DFT results

[r2SCAN+rVV10] PdNpCl₆ in C2/m: electron effective mass = 3.40 m_e
[DFT-r2SCAN] LaCoPdSi₂ in I4̄m2: resistivity times mean free path along worst axis = 26.6 ×10⁻¹⁶ Ω m²
[DFT-r2SCAN] La₂Ir₃Si₅ in Ibam: electrons per atom (filled shells, Si 3p) = 2.7, band centre from the Fermi level (filled shells, Si 3p) = -4.06 eV
[DFT-r2SCAN] Pd₅Pt₄Si₄ in I4/m: mean Bader charge (Pd) = -0.21 e, mean Bader charge (Pt) = -0.88 e, mean Bader charge (Si) = 1.15 e